Relaxed structures from a DFT study of interstitial Ni at the In core of the 90° Shockley partial in InP (F-43m)

They can include metastable forms and reference structures, such as a clean host or a free molecule. Learned potentials proposed many of the starting structures, and made any amorphous part.

The defect in the dipole's cell (In288NiP288, charge +1, net moment 1 μB), relaxed in r2SCAN:
577
Lattice="20.4103 -20.5032 0.021 22.9027 20.5032 -0.0398 0 0 16.707" pbc="T T T"
P 11.416 -10.671 0.018
P 25.87 -10.65 0.003
In 21.087 -9.822 0.005
In 28.275 -9.822 0.005
P 21.136 -7.262 0.004
P 28.302 -7.268 0.009
In 8.943 -6.388 0.006
In 23.545 -6.397 0.005
In 30.701 -6.432 0.029
P 30.782 -3.866 0.012
P 37.692 -3.933 0
P 23.694 -3.836 -0.001
In 18.931 -2.987 0.001
In 26.102 -2.959 -0.006
P 19.363 -0.452 0
P 3.521 -0.447 0.034
P 36.876 2.934 -0.009
P 22.07 2.99 -0.004
P 14.985 3.123 0.005
In 17.376 3.905 0.007
In 24.488 3.865 -0.009
P 17.436 6.444 0.013
P 24.597 6.419 -0.003
P 31.883 6.359 0.038
In 12.651 7.239 -0.017
In 34.306 7.248 -0.01
In 19.831 7.282 0.001
In 27.018 7.263 0.001
P 12.644 9.78 -0.004
P 19.838 9.831 0.007
P 27.05 9.823 -0.007
In 15.038 10.622 0.038
In 22.234 10.691 -0.008
In 29.469 10.675 0.004
P 22.179 13.248 -0.016
P 29.433 13.237 -0.022
In 17.389 14.022 -0.002
In 24.583 14.1 -0.025
In 19.637 17.491 -0.034
In 31.867 3.78 0.113
P 15.003 13.17 0.093
In 14.664 0.605 0.169
In 33.185 -3.088 0.29
P 33.934 -0.617 0.901
In 12.108 0.5 1.206
P 36.007 -0.631 1.741
P 12.734 -3.701 1.94
In 12.668 -6.291 2.032
P 30.052 -0.499 2.008
In 25.39 0.447 1.995
In 40.851 0.447 2.035
In 6.743 3.902 2.034
In 9.06 7.274 2.041
In 23.224 17.51 2.044
P 22.848 20.058 2.04
P 17.622 -17.508 2.086
In 20.031 -16.648 2.091
P 19.91 -14.094 2.091
P 27.077 -14.058 2.073
In 15.028 -13.268 2.096
In 22.314 -13.239 2.092
P 15.035 -10.688 2.091
P 22.283 -10.683 2.09
P 29.449 -10.688 2.087
In 31.856 -9.9 2.095
In 10.215 -9.77 2.111
In 17.462 -9.826 2.094
In 24.681 -9.818 2.093
P 31.843 -7.363 2.098
P 17.517 -7.258 2.099
P 24.719 -7.264 2.09
P 10.231 -7.183 2.093
In 19.944 -6.406 2.094
In 27.119 -6.422 2.091
P 27.227 -3.864 2.08
P 5.211 -3.826 2.093
P 20.1 -3.845 2.099
In 36.514 -3.144 2.103
In 22.525 -2.967 2.084
In 29.623 -3.04 2.097
In 7.631 -2.937 2.114
In 15.27 -2.938 2.059
P 15.904 -0.444 2.134
P 22.948 -0.427 2.063
In 4.754 0.431 2.096
In 18.287 0.429 2.118
P 4.385 2.978 2.066
P 11.399 2.99 2.058
P 18.502 2.984 2.093
P 25.708 2.993 2.066
In 35.544 3.719 2.078
In 28.164 3.825 2.075
In 13.78 3.925 2.095
In 20.9 3.856 2.089
P 35.507 6.316 2.066
P 21.002 6.411 2.091
P 28.242 6.392 2.083
P 13.828 6.458 2.095
In 30.676 7.237 2.131
In 16.237 7.256 2.102
In 23.404 7.28 2.087
P 16.239 9.801 2.122
P 23.433 9.838 2.083
P 30.705 9.819 2.093
In 18.631 10.658 2.097
In 25.844 10.694 2.08
P 18.583 13.211 2.096
P 25.806 13.255 2.068
In 20.969 14.084 2.076
In 28.222 14.117 2.068
P 20.837 16.64 2.056
In 34.224 -6.541 2.226
P 7.202 -0.4 2.184
P 33.033 2.883 2.251
P 34.166 -4.002 2.412
In 32.354 0.415 2.651
Ni 10.889 1.279 3.398
P 12.261 -0.407 3.836
In 28.832 0.428 4.04
In 37.086 0.427 3.989
P 13.861 -7.184 4.146
In 11.579 -2.896 4.097
P 26.447 -0.439 4.133
P 39.567 -0.438 4.051
In 1.143 0.436 4.145
P 36.849 2.969 4.147
In 39.287 3.838 4.127
P 10.259 6.5 4.144
P 24.44 16.65 4.136
In 19.639 17.526 4.131
P 21.228 -17.518 4.176
In 23.624 -16.656 4.18
P 16.275 -14.105 4.177
P 23.504 -14.104 4.18
In 18.695 -13.247 4.177
In 25.894 -13.243 4.177
P 11.42 -10.682 4.191
P 18.676 -10.687 4.177
P 25.852 -10.694 4.179
In 28.249 -9.872 4.177
In 13.833 -9.771 4.169
In 21.089 -9.831 4.178
P 21.14 -7.272 4.177
P 28.249 -7.331 4.18
In 30.66 -6.593 4.192
In 16.312 -6.368 4.181
In 23.544 -6.401 4.176
In 9.024 -6.262 4.184
P 30.641 -4.07 4.169
P 37.704 -3.903 4.205
P 16.431 -3.802 4.187
P 23.687 -3.846 4.17
P 9.038 -3.653 4.179
In 3.94 -2.99 4.174
In 18.902 -2.969 4.18
In 26.093 -2.985 4.166
P 3.553 -0.446 4.16
P 19.362 -0.436 4.241
In 14.691 0.434 4.181
In 21.795 0.438 4.181
In 8.454 0.63 4.193
P 29.357 2.947 4.185
P 14.922 2.989 4.16
P 22.086 2.989 4.171
P 7.85 3.135 4.166
In 17.323 3.841 4.177
In 24.505 3.858 4.158
In 10.234 3.974 4.192
P 17.406 6.396 4.19
P 24.614 6.42 4.168
P 31.879 6.35 4.242
In 34.309 7.233 4.161
In 12.661 7.3 4.182
In 19.805 7.254 4.178
In 27.034 7.28 4.167
P 12.641 9.834 4.183
P 19.827 9.808 4.181
P 27.077 9.848 4.164
In 15.052 10.618 4.218
In 22.223 10.679 4.172
In 29.499 10.726 4.172
P 22.175 13.236 4.163
P 29.502 13.309 4.152
In 17.395 14.045 4.19
In 24.577 14.094 4.154
In 31.85 3.771 4.333
P 15.027 13.156 4.269
In 32.927 -3.126 4.491
P 32.254 -0.636 5.129
In 11.033 0.632 5.896
P 30.176 -0.632 5.951
P 36.123 -0.502 6.134
In 40.822 0.434 6.14
In 29.584 -3.126 6.242
In 7.624 -2.912 6.248
P 7.138 -0.383 6.193
In 4.717 0.434 6.236
In 25.362 0.461 6.25
In 28.129 3.855 6.246
In 9.06 7.293 6.247
P 25.809 13.251 6.24
In 20.975 14.097 6.248
In 28.224 14.115 6.236
P 20.837 16.655 6.223
In 23.225 17.524 6.221
P 22.855 20.073 6.181
P 17.6 -17.517 6.257
In 20.018 -16.66 6.262
P 19.9 -14.103 6.268
P 27.078 -14.046 6.284
In 15.071 -13.224 6.265
In 22.307 -13.248 6.27
P 15.052 -10.657 6.252
P 22.276 -10.691 6.269
P 29.449 -10.669 6.273
In 31.854 -9.872 6.299
In 10.217 -9.774 6.278
In 17.479 -9.815 6.263
In 24.673 -9.825 6.265
P 17.53 -7.255 6.255
P 24.706 -7.273 6.267
P 31.845 -7.333 6.305
P 10.23 -7.185 6.272
In 19.955 -6.405 6.263
In 27.109 -6.45 6.27
In 12.671 -6.31 6.257
P 27.191 -3.896 6.265
P 5.214 -3.828 6.255
P 20.107 -3.849 6.257
P 12.74 -3.718 6.251
In 22.531 -2.976 6.261
In 36.507 -3.049 6.276
In 15.249 -2.915 6.295
P 22.955 -0.438 6.265
In 18.111 0.434 6.305
P 4.377 2.983 6.255
P 18.484 2.978 6.267
P 25.69 3.004 6.257
P 11.439 3.118 6.269
In 20.893 3.844 6.256
In 35.637 3.843 6.277
In 6.73 3.915 6.285
In 13.849 3.899 6.268
P 13.841 6.443 6.259
P 21 6.404 6.264
P 28.232 6.415 6.263
P 35.556 6.403 6.252
In 16.241 7.261 6.283
In 23.405 7.271 6.254
In 30.663 7.264 6.306
P 16.245 9.806 6.305
P 23.436 9.832 6.257
P 30.7 9.838 6.268
In 18.639 10.654 6.27
In 25.847 10.688 6.252
P 18.595 13.204 6.268
In 34.237 -6.528 6.372
P 15.636 -0.372 6.398
P 33.218 2.939 6.432
P 34.191 -3.985 6.488
In 33.845 0.464 6.822
P 10.535 -0.476 8.103
In 29.131 0.435 8.194
In 37.362 0.404 8.166
In 13.843 -9.805 8.348
P 13.895 -7.233 8.321
In 16.335 -6.398 8.347
P 16.484 -3.841 8.34
In 11.284 -2.96 8.257
In 18.931 -2.986 8.35
In 26.103 -2.961 8.347
P 19.358 -0.451 8.34
P 39.748 -0.454 8.272
P 26.645 -0.433 8.263
In 1.144 0.429 8.323
In 21.766 0.443 8.329
P 36.877 2.935 8.344
P 7.928 3.014 8.34
P 22.072 2.991 8.348
P 29.391 2.976 8.313
In 24.49 3.867 8.344
In 39.291 3.852 8.32
P 24.599 6.422 8.35
P 10.25 6.476 8.335
In 34.306 7.248 8.344
In 12.658 7.267 8.349
P 27.053 9.828 8.346
In 22.241 10.698 8.346
P 29.439 13.247 8.334
P 22.188 13.256 8.338
In 24.592 14.109 8.329
P 24.461 16.667 8.309
In 19.64 17.494 8.319
P 21.216 -17.523 8.351
In 23.607 -16.656 8.361
P 16.279 -14.092 8.358
P 23.508 -14.097 8.357
In 18.699 -13.237 8.359
In 25.885 -13.188 8.358
P 11.417 -10.671 8.372
P 18.674 -10.676 8.356
P 25.869 -10.642 8.357
In 21.089 -9.823 8.358
In 28.274 -9.813 8.359
P 21.138 -7.262 8.357
P 28.302 -7.26 8.362
In 8.949 -6.375 8.362
In 23.547 -6.398 8.358
In 30.703 -6.429 8.383
P 30.782 -3.863 8.366
P 37.694 -3.928 8.353
P 8.852 -3.815 8.354
P 23.696 -3.837 8.352
In 3.969 -2.974 8.352
P 3.588 -0.429 8.355
In 8.151 0.448 8.368
P 15.014 3.113 8.365
In 10.282 3.943 8.37
In 17.391 3.91 8.363
P 31.882 6.359 8.391
P 17.447 6.45 8.369
In 19.839 7.289 8.356
In 27.02 7.267 8.354
P 12.649 9.804 8.352
P 19.845 9.838 8.361
In 15.045 10.635 8.394
In 29.472 10.683 8.358
P 15.007 13.181 8.447
In 17.394 14.029 8.352
In 14.554 0.601 8.544
In 31.866 3.78 8.467
In 33.185 -3.086 8.644
P 33.934 -0.615 9.255
In 12.075 0.602 9.827
P 36.008 -0.629 10.093
P 12.761 -3.734 10.281
In 25.39 0.447 10.345
P 17.622 -17.508 10.438
In 20.031 -16.648 10.442
P 19.911 -14.094 10.443
P 27.075 -14.047 10.43
In 15.029 -13.269 10.448
In 22.315 -13.239 10.445
P 15.036 -10.69 10.442
P 22.284 -10.682 10.444
P 29.445 -10.665 10.448
In 17.463 -9.826 10.446
P 17.517 -7.258 10.449
P 24.719 -7.262 10.446
P 10.23 -7.18 10.448
In 19.944 -6.405 10.446
In 27.12 -6.422 10.448
In 12.674 -6.314 10.38
P 27.227 -3.864 10.435
P 20.099 -3.844 10.449
In 22.525 -2.967 10.435
In 15.285 -2.93 10.409
P 30.052 -0.499 10.362
P 22.947 -0.426 10.41
In 40.861 0.448 10.377
P 4.381 2.98 10.424
P 11.429 3.032 10.417
P 18.512 2.984 10.449
P 25.708 2.994 10.419
In 35.544 3.718 10.431
In 28.163 3.825 10.428
In 6.734 3.914 10.401
In 13.788 3.95 10.424
In 20.905 3.857 10.444
P 35.507 6.315 10.419
P 21.007 6.413 10.445
P 28.242 6.392 10.435
In 9.053 7.302 10.415
In 23.408 7.282 10.441
P 23.437 9.841 10.437
P 30.704 9.82 10.446
In 25.847 10.698 10.434
P 18.587 13.217 10.449
P 25.811 13.26 10.422
In 20.973 14.089 10.429
In 28.227 14.124 10.426
P 20.841 16.645 10.408
In 23.227 17.514 10.396
P 22.862 20.062 10.368
In 31.857 -9.892 10.454
In 10.213 -9.769 10.465
In 24.681 -9.816 10.451
P 31.844 -7.356 10.454
P 5.223 -3.818 10.452
In 36.515 -3.141 10.456
In 29.623 -3.04 10.452
In 7.645 -2.922 10.481
P 15.909 -0.441 10.461
In 4.766 0.434 10.463
In 18.284 0.428 10.459
P 13.842 6.48 10.451
In 30.676 7.238 10.484
In 16.249 7.269 10.457
P 16.247 9.812 10.476
In 18.638 10.666 10.451
In 34.225 -6.536 10.581
P 7.217 -0.382 10.564
P 33.033 2.883 10.604
P 34.166 -3.999 10.766
In 32.354 0.415 11.006
P 12.345 -0.445 12.187
In 37.09 0.426 12.34
In 11.64 -2.904 12.435
P 39.572 -0.437 12.396
In 28.83 0.428 12.394
P 21.219 -17.519 12.53
In 23.614 -16.656 12.535
P 16.274 -14.105 12.531
P 23.501 -14.103 12.535
In 18.694 -13.246 12.53
In 25.893 -13.244 12.537
P 11.42 -10.684 12.543
P 18.675 -10.686 12.53
P 25.85 -10.694 12.537
In 28.247 -9.87 12.544
In 13.835 -9.777 12.522
In 21.088 -9.83 12.532
P 21.138 -7.271 12.53
P 28.248 -7.33 12.54
P 13.864 -7.193 12.499
In 30.66 -6.593 12.549
In 16.313 -6.371 12.532
In 23.542 -6.4 12.531
In 9.028 -6.246 12.54
P 30.641 -4.07 12.525
P 16.435 -3.806 12.538
P 23.685 -3.844 12.524
P 9.064 -3.636 12.538
In 3.935 -2.994 12.529
In 18.904 -2.969 12.532
In 26.091 -2.985 12.52
P 3.528 -0.452 12.503
P 26.445 -0.438 12.486
In 1.126 0.434 12.49
In 14.729 0.405 12.54
In 21.801 0.439 12.53
P 29.356 2.947 12.538
P 14.926 2.974 12.492
P 22.087 2.99 12.527
P 36.849 2.969 12.5
P 7.866 3.117 12.501
In 17.316 3.835 12.526
In 39.287 3.838 12.48
In 10.257 3.947 12.504
In 24.506 3.858 12.513
P 17.409 6.391 12.542
P 24.616 6.42 12.522
P 10.255 6.484 12.494
In 34.309 7.232 12.514
In 12.652 7.294 12.536
In 19.805 7.252 12.532
In 27.035 7.28 12.521
P 12.641 9.831 12.538
P 19.827 9.807 12.534
P 27.079 9.849 12.518
In 22.222 10.677 12.526
In 29.501 10.729 12.526
P 22.173 13.234 12.517
P 29.508 13.311 12.507
In 17.394 14.045 12.544
In 24.574 14.091 12.508
P 24.435 16.646 12.489
In 19.639 17.526 12.484
P 37.704 -3.903 12.558
P 19.372 -0.437 12.581
P 31.878 6.35 12.595
In 15.05 10.617 12.571
P 15.026 13.155 12.622
In 8.339 0.598 12.681
In 31.85 3.771 12.686
In 32.927 -3.125 12.846
P 32.254 -0.636 13.483
In 10.828 0.578 13.921
P 30.175 -0.632 14.305
P 36.126 -0.503 14.486
In 40.814 0.432 14.493
P 22.843 20.069 14.532
P 17.596 -17.519 14.612
In 20.012 -16.66 14.617
P 19.898 -14.103 14.622
P 27.077 -14.065 14.637
In 15.071 -13.223 14.62
In 22.304 -13.248 14.623
P 15.051 -10.656 14.61
P 22.274 -10.69 14.624
P 29.45 -10.691 14.632
In 10.216 -9.775 14.629
In 17.477 -9.815 14.617
In 24.671 -9.826 14.621
P 17.528 -7.254 14.61
P 24.704 -7.273 14.622
P 10.23 -7.187 14.624
In 19.952 -6.404 14.618
In 27.107 -6.448 14.628
In 12.673 -6.319 14.61
P 5.198 -3.85 14.606
P 27.19 -3.895 14.62
P 20.104 -3.848 14.612
P 12.748 -3.734 14.611
In 29.583 -3.125 14.597
In 36.507 -3.051 14.63
In 22.529 -2.975 14.615
In 7.608 -2.927 14.599
P 6.981 -0.438 14.61
P 22.953 -0.437 14.621
In 4.613 0.423 14.623
In 25.36 0.461 14.604
P 4.367 2.98 14.607
P 11.427 3.007 14.552
P 18.48 2.979 14.621
P 25.69 3.004 14.612
In 20.89 3.843 14.611
In 35.638 3.843 14.63
In 6.734 3.891 14.611
In 13.808 3.858 14.584
In 28.129 3.854 14.6
P 13.832 6.41 14.603
P 20.998 6.402 14.618
P 28.232 6.414 14.617
P 35.556 6.403 14.605
In 16.228 7.246 14.63
In 9.066 7.264 14.602
In 23.403 7.267 14.608
P 23.431 9.826 14.611
P 30.7 9.836 14.621
In 18.632 10.647 14.623
In 25.843 10.679 14.605
P 18.59 13.197 14.622
P 25.799 13.239 14.594
In 20.969 14.092 14.601
In 28.213 14.099 14.588
P 20.831 16.65 14.576
In 23.218 17.52 14.574
In 31.851 -9.88 14.653
P 31.844 -7.341 14.661
In 34.235 -6.531 14.726
In 15.253 -2.931 14.65
P 15.691 -0.394 14.745
In 18.148 0.432 14.655
In 30.663 7.263 14.659
P 16.238 9.793 14.657
P 34.19 -3.988 14.842
P 33.219 2.939 14.785
In 33.847 0.463 15.175
P 10.518 -0.505 16.253
In 29.13 0.436 16.548
In 37.362 0.402 16.521
In 11.26 -2.952 16.59
P 39.748 -0.456 16.629
P 26.643 -0.432 16.618
In 10.252 3.85 16.636
P 21.211 -17.522 16.706
In 23.605 -16.655 16.711
P 16.278 -14.092 16.713
P 23.505 -14.097 16.711
In 18.697 -13.237 16.713
In 25.886 -13.197 16.706
P 18.673 -10.676 16.711
In 13.841 -9.8 16.706
P 13.89 -7.227 16.685
In 16.333 -6.399 16.705
P 8.839 -3.834 16.703
P 16.482 -3.843 16.704
In 3.956 -2.986 16.7
In 1.097 0.427 16.693
In 8.158 0.39 16.69
In 21.77 0.442 16.69
P 7.899 2.961 16.677
P 29.391 2.976 16.667
In 39.289 3.852 16.676
P 10.257 6.402 16.681
P 24.449 16.657 16.662
